We ran MACE-MPA-0 (machine-learned potential) on Y3SbTe2 (Immm) and found that its formation enthalpy is -1.32 eV/atom.

We ran MACE-MPA-0 (machine-learned potential) on InSbTe3 (P21/m) and found that its formation enthalpy is -0.21 eV/atom.

When Cs2SrSn2Se2S2 (C2/m) is calculated with SCAN (remark: doubtful: it includes the strain energy of another functional's geometry), the formation enthalpy is -1.25 eV/atom.

When tetragonal Y₂PtZn (No. 123) is calculated with MACE-MPA-0 (machine-learned potential), the formation enthalpy is -0.80 eV/atom.

We ran hybrid DFT (HSE06) on HgCdSSe (R3m) and found that its formation enthalpy is -0.49 eV/atom.

We ran DFT-PBEsol on monoclinic Zr₃Pt₆Fe₂Co (No. 12) and found that its formation enthalpy is -0.76 eV/atom.

We ran MACE-MPA-0 (machine-learned potential) on Hf3ZrB2S2 (P3m1) and found that its formation enthalpy is -1.23 eV/atom.

When rhombohedral Cd₂In₃AlO₈ (No. 166) is calculated with r2SCAN+rVV10, the formation enthalpy is -1.97 eV/atom.